Calculations on half-Heusler MgAgAs with DFT (PBEsol) yield a N(E) within ~0.4 eV of EF of 0.116 states/eV per atom, a Hill shear modulus of 12.71 GPa, a Young's modulus E in the Hill approximation of 36.10 GPa, an elastic stiffness constant C11 of 78.76 GPa, an elastic stiffness constant C12 of 73.57 GPa and an elastic stiffness constant C44 of 31.03 GPa. With SCAN, we obtain for Pt a N(E) within ~0.4 eV of EF of 1.407 states/eV per atom. Calculations on Co2IrAl3 [P-3m1] with DFT (PBEsol) (remark: doubtful) yield a N(E) within ~0.4 eV of EF of 0.384 states/eV per atom. Calculations on hcp Ba [P6_3/mmc] with DFT (PBE) yield a N(E) within ~0.4 eV of EF of 1.785 states/eV per atom and a total energy with respect to the body-centered cubic phase of 14.13 meV per atom.